* tetragonal Bi2Pd, (001) plane strained biaxially by +2.4%, remaining dimensions unchanged: DFT-LDA lowest zone-center optical phonon frequency (negative if imaginary) 42.63 cm^-1
* Mg2Zn3O5 (R3m, No. 160): SevenNet-0 (machine-learned potential) lowest zone-center optical phonon frequency (negative if imaginary) 60.95 cm^-1